Calculated properties

O vacancy occupied by a single H atom in amorphous Al-Sn-Zn-O (Al:Sn:Zn = 1:2:4), averaged over sites / r²SCAN + transition-state theory (remark: a learned potential made the glass; not checked against measurements) / log10 of the jump rate in Hz at 100 °C, lowest-barrier H hop between metal neighbours, charge state +1: -9.2 / log10 of the jump rate in Hz at 250 °C, lowest-barrier H hop between metal neighbours, charge state +1: -2.8 / log10 of the jump rate in Hz at 400 °C, lowest-barrier H hop between metal neighbours, charge state +1: 0.7
interstitial O in amorphous In-Ga oxide (In:Ga = 2:1), mean over sites / HISS + transition-state theory with r²SCAN prefactors (remark: a learned potential made the glass; not checked against measurements; it may sooner change its charge at most sites; a lower hop is often missed) / log10 Γ for the lowest-barrier hop of the O–O bond onto a different pair of O, Γ in s⁻¹, q = 0, 100 °C: -10.0 / log10 Γ for the lowest-barrier hop of the O–O bond onto a different pair of O, Γ in s⁻¹, q = 0, 250 °C: -3.3 / log10 Γ for the lowest-barrier hop of the O–O bond onto a different pair of O, Γ in s⁻¹, q = 0, 400 °C: 0.3
O vacancy occupied by a single H atom in amorphous In-Si-Zn-O (In:Si:Zn = 3:1:2), averaged over sites / r²SCAN + transition-state theory (remark: a learned potential made the glass; not checked against measurements) / log₁₀ Γ (Γ in s⁻¹), minimum-barrier hop from metal-bonded H to hydroxyl, charge +1, T = 100 °C: 0.4 / log₁₀ Γ (Γ in s⁻¹), minimum-barrier hop from metal-bonded H to hydroxyl, charge +1, T = 250 °C: 4.1 / log₁₀ Γ (Γ in s⁻¹), minimum-barrier hop from metal-bonded H to hydroxyl, charge +1, T = 400 °C: 6.2
Cl interstitial in an amorphous Ga-Zn mixed oxide (Ga:Zn = 5:1 by moles of metal), averaged over sites / HSE06 + transition-state theory with r²SCAN prefactors (remark: a learned potential made the glass; not checked against measurements; a lower hop is often missed; one hop doesn't show how mobile it is) / lg of the lowest-barrier Cl migration-hop rate in s⁻¹, charge -1, at 100 °C: -3.3 / lg of the lowest-barrier Cl migration-hop rate in s⁻¹, charge -1, at 250 °C: 1.4 / lg of the lowest-barrier Cl migration-hop rate in s⁻¹, charge -1, at 400 °C: 4.1
F_i in a-In-Ga-Zn-O (In:Ga:Zn = 10:1:1), averaged over sites / HSE06 (relaxed in HSE06) + transition-state theory with r²SCAN prefactors (remark: a learned potential made the glass; not checked against measurements; a lower hop is often missed; one hop doesn't show how mobile it is) / lg of the lowest-barrier F migration-hop rate in s⁻¹, charge -1, at 100 °C: -2.6 / lg of the lowest-barrier F migration-hop rate in s⁻¹, charge -1, at 250 °C: 1.8 / lg of the lowest-barrier F migration-hop rate in s⁻¹, charge -1, at 400 °C: 4.3
one F atom replacing one O atom in amorphous In-Ga-Zn oxide (In:Ga:Zn atomic ratio 2:1:1), averaged over sites / DD-PBE0 + transition-state theory with r²SCAN prefactors (remark: a learned potential made the glass; not checked against measurements; a lower hop is often missed; one hop doesn't show how mobile it is) / lg of the lowest-barrier F migration-hop rate in s⁻¹, charge +1, at 100 °C: -11.9 / lg of the lowest-barrier F migration-hop rate in s⁻¹, charge +1, at 250 °C: -4.6 / lg of the lowest-barrier F migration-hop rate in s⁻¹, charge +1, at 400 °C: -0.6
Cl interstitial in an amorphous In-Zn mixed oxide (In:Zn = 1:5 by moles of metal), averaged over sites / HSE06 (relaxed in HSE06) + transition-state theory with r²SCAN prefactors (remark: a learned potential made the glass; not checked against measurements; a lower hop is often missed; one hop doesn't show how mobile it is) / lg of the lowest-barrier Cl migration-hop rate in s⁻¹, charge -1, at 100 °C: -5.1 / lg of the lowest-barrier Cl migration-hop rate in s⁻¹, charge -1, at 250 °C: 0.2 / lg of the lowest-barrier Cl migration-hop rate in s⁻¹, charge -1, at 400 °C: 3.1
interstitial molecular N2 in amorphous In-Ga-Zn-O with In:Ga:Zn of 3:2:1, mean over sites next to voids / DD-PBE0 + transition-state theory with r²SCAN prefactors (remark: a learned potential made the glass; not checked against measurements; a lower hop is often missed; one hop doesn't show how mobile it is) / decimal logarithm of the lowest-barrier N2 hopping rate per second at 100 °C, charge 0: -9.5 / decimal logarithm of the lowest-barrier N2 hopping rate per second at 250 °C, charge 0: -3.3 / decimal logarithm of the lowest-barrier N2 hopping rate per second at 400 °C, charge 0: 0.1
an O vacancy holding two H in amorphous InGaZnO4 of low density (4.75 g/cm³), mean over sites / HISS + transition-state theory with r²SCAN prefactors (remark: a learned potential made the glass; not checked against measurements) / log10 of the jump rate in Hz at 100 °C, lowest-barrier H hop between metal neighbours, charge state 0: 2.0 / log10 of the jump rate in Hz at 250 °C, lowest-barrier H hop between metal neighbours, charge state 0: 5.3 / log10 of the jump rate in Hz at 400 °C, lowest-barrier H hop between metal neighbours, charge state 0: 7.1